compound & space group & case & measured & functional & result \\
\hline
Ti2B & Fd-3m & on the lattice of Ti2C & - & WC & density of states within about 0.4 eV of the Fermi level 0.898 states/eV per atom \\
A15 IrTi3 & - & -2.4% uniaxial strain along [111] & unstrained IrTi3 (A15, Pm-3n): a = 5.009 Å & PBE & lattice constant a 5.018 Å; density 8.835 g/cm³; mean distance to the nearest neighbour 2.569 Å; shortest distance from Ti to its first shell of neighbours 2.511 Å; longest distance from Ti to its first shell of neighbours 3.116 Å; mean transverse strain 1.236 % \\
InAlSb2 & P-4m2 & +1.5% uniaxial strain along [001] & - & PET-OMAD-S (machine-learned potential) & lowest optical phonon at the zone centre (negative if imaginary) 52.63 cm⁻¹ \\
phosphorus triiodide (PI3) & R-3 & - & - & HSE06@PBE & calculated smallest direct gap 2.943 eV \\